Q: What does HSE06 hybrid DFT give for the (110) surface of Al<sub>2</sub>Si<sub>2</sub>O<sub>7</sub> (No. 15) (terminated by O (out of SiO) over Si (out of SiO) and O, from the bulk band edges)?
A: The ionization energy is 9.13 eV.

Task: estimate the r2SCAN meta-GGA result for the (100) surface of double perovskite Ba<sub>2</sub>YBiO<sub>6</sub> (No. 225) (terminated by YBiO<sub>4</sub> over Ba<sub>2</sub>O<sub>2</sub>, from the bulk band edges).
Answer: ionization energy 5.31 eV

Task: estimate the r2SCAN+rVV10 result for the (110) surface of CsCuBr3 (C2221) (ending in Cs over Br, from the bulk band edges).
Answer: ionization energy 5.46 eV

Q: What does r2SCAN+U give for the (0001) surface of dolomite-type MnSn(BO<sub>3</sub>)<sub>2</sub> (terminated by half a layer of Mn over BO<sub>3</sub>, from the bulk band edges)?
A: The ionization energy is 4.96 eV.

Task: estimate the HSE06 hybrid DFT result for the (001) surface of La<sub>2</sub>W<sub>2</sub>O<sub>9</sub> (No. 2) (terminated by O over O and O, from the bulk band edges).
Answer: ionization energy 8.18 eV

Task: estimate the r2SCAN meta-GGA result for the (010) surface of Bi<sub>3</sub>O<sub>5</sub> (No. 2) (terminated by Bi over Bi, O and 2 O, from the bulk band edges).
Answer: ionization energy 4.44 eV

Q: What does HSE06 hybrid DFT give for the (110) surface of chalcopyrite BeGeP<sub>2</sub> (terminated by P over BeGe, from the bulk band edges)?
A: The ionization energy is 5.81 eV.

Q: What does r2SCAN+rVV10 give for the (101) surface of Sc(NH3)Br3 (P-1) (ending in H over H and Br, from the bulk band edges)?
A: The ionization energy is 6.87 eV.

Q: What does HSE06 hybrid DFT give for the (110) surface of LaAl<sub>3</sub>O<sub>6</sub> (No. 15) (terminated by O over LaAlO<sub>2</sub>, from the bulk band edges)?
A: The ionization energy is 9.14 eV.

Q: What does r2SCAN meta-GGA give for the (001) surface of SrErCuS<sub>3</sub> (No. 63) (terminated by half a layer of SrCuS over S, from the bulk band edges) (remark: 4f levels left out)?
A: The ionization energy is 4.83 eV.

Task: estimate the r2SCAN meta-GGA result for the (110) surface of silver orthothiophosphate (Ag<sub>3</sub>PS<sub>4</sub>) (No. 31) (terminated by Ag over AgS<sub>2</sub>, from the bulk band edges).
Answer: ionization energy 5.48 eV

Task: estimate the HSE06 hybrid DFT result for the (10-2) surface of Y<sub>2</sub>IrO<sub>6</sub> (No. 14) (terminated by O over O and Y, from the bulk band edges).
Answer: ionization energy 7.33 eV

Task: estimate the HSE06 hybrid DFT result for the (110) surface of C4H8CuN4O8 (C2/c) (ending in O over H, from the bulk band edges).
Answer: ionization energy 8.20 eV

Task: estimate the r2SCAN meta-GGA result for the (100) surface of gamma-Bi<sub>2</sub>MoO<sub>6</sub> (terminated by O (out of 3 O) over 2 O (out of 3 O) and O, from the bulk band edges).
Answer: ionization energy 7.26 eV

Q: What does HSE06 hybrid DFT give for the (001) surface of K<sub>2</sub>Mn<sub>3</sub>S<sub>4</sub> (No. 13) (terminated by half a layer of KMn over S, from the bulk band edges)?
A: The ionization energy is 4.40 eV.

Q: What does HSE06 hybrid DFT give for the (001) surface of AuSeO3 (P-1) (ending in half a plane of Au over O, from the bulk band edges)?
A: The ionization energy is 7.39 eV.

Q: What does HSE06 hybrid DFT give for the (01-15) surface of barium nickel vanadate (BaNi<sub>2</sub>V<sub>2</sub>O<sub>8</sub>) (No. 148) (terminated by O over 2 O, from the bulk band edges)?
A: The ionization energy is 7.98 eV.

Task: estimate the r2SCAN meta-GGA result for the (102) surface of Ba<sub>2</sub>SrO<sub>3</sub> (No. 70) (terminated by BaSrO<sub>2</sub> over Ba<sub>2</sub>O<sub>2</sub>, from the bulk band edges).
Answer: ionization energy 3.30 eV

Q: What does r2SCAN+rVV10 give for the (10-10) surface of Ba<sub>3</sub>TeS<sub>2</sub> (No. 164) (terminated by half a layer of BaTe over BaS, from the bulk band edges)?
A: The ionization energy is 4.46 eV.

Q: What does HSE06 hybrid DFT give for a (001)-oriented surface of C₁₄H₁₀AgN₅O₃S₂ (P2/c) (outermost layer H, subsurface N, from the bulk band edges)?
A: The ionization energy is 6.19 eV.

Q: What does HSE06 hybrid DFT give for the (311) surface of CaMo2O4 (Fd-3m) (ending in 2 O (out of 3 O) over O, from the bulk band edges)?
A: The ionization energy is 3.98 eV.

Task: estimate the r2SCAN meta-GGA result for the (11-1) surface of fergusonite LuNbO4 (C2/c) (ending in O over Lu, from the bulk band edges).
Answer: ionization energy 6.05 eV

Task: estimate the r2SCAN meta-GGA result for the (100) surface of β-antimony dioxide (No. 15) (terminated by half a layer of Sb over O, from the bulk band edges).
Answer: ionization energy 6.12 eV

Task: estimate the HSE06 hybrid DFT result for the (001) surface of Ge<sub>3</sub>Si (No. 115) (terminated by Ge over Ge and Si, from the bulk band edges).
Answer: ionization energy 4.80 eV

Task: estimate the HSE06 hybrid DFT result for the (110) surface of Ca<sub>2</sub>SbF (No. 64) (terminated by F over Ca, from the bulk band edges).
Answer: ionization energy 3.27 eV

Q: What does HSE06 hybrid DFT give for the (11-1) surface of CuAlTeSe (No. 9) (terminated by Se over Al, from the bulk band edges)?
A: The ionization energy is 5.61 eV.

Q: What does r2SCAN meta-GGA give for the (331) surface of rubidium silicofluoride (Rb<sub>2</sub>SiF<sub>6</sub>) (No. 225) (terminated by 2 F over Rb, from the bulk band edges)?
A: The ionization energy is 8.70 eV.

Q: What does r2SCAN+rVV10 give for the (110) surface of silicon ditelluride (SiTe<sub>2</sub>) (No. 122) (terminated by SiTe<sub>2</sub> over SiTe<sub>2</sub>, from the bulk band edges)?
A: The ionization energy is 5.66 eV.

Q: What does HSE06 hybrid DFT give for the (010) surface of Sr<sub>4</sub>Ga(CN<sub>2</sub>)N<sub>3</sub> (No. 14) (terminated by half a layer of Sr over Sr, from the bulk band edges)?
A: The ionization energy is 2.47 eV.

Q: What does r2SCAN meta-GGA give for the (10-1) surface of CaBi<sub>2</sub>O<sub>4</sub> (No. 15) (terminated by O over O and Ca<sub>2</sub>Bi<sub>2</sub>, from the bulk band edges)?
A: The ionization energy is 5.18 eV.

Q: What does r2SCAN meta-GGA give for the (101) surface of CaSi<sub>2</sub>B<sub>2</sub>O<sub>8</sub> (No. 62) (terminated by 2 O over Ca, from the bulk band edges)?
A: The ionization energy is 7.62 eV.

Task: estimate the r2SCAN meta-GGA result for the (001) surface of wurtzite-derived Zn<sub>3</sub>MoN<sub>4</sub> (terminated by 3 N over Zn<sub>3</sub>Mo, from the bulk band edges).
Answer: ionization energy 6.55 eV